DFT results

CaScZr2N4 (Imma) was studied in r²SCAN, where its DOS at the Fermi level equals 0.16 per eV per atom. Sr2MnPd3As4 (P-4m2) was studied in r²SCAN, where its DOS at the Fermi level equals 0.31 per eV per atom.